Simulation summary

Within r2SCAN+D3(BJ), Na3V6N11 [P4bm] (+1.2% biaxial strain in the (100) plane) is found to have a hole mass (harmonic mean over directions) of 1.702 m_e.
Cd5ZnTe6 [P3m1] (+2.25% biaxial strain parallel to (11-20)) was studied in LDA, where its hole mass (harmonic mean over directions) equals 0.132 m_e and its mean in-plane stress, positive in tension equals 1.658 GPa.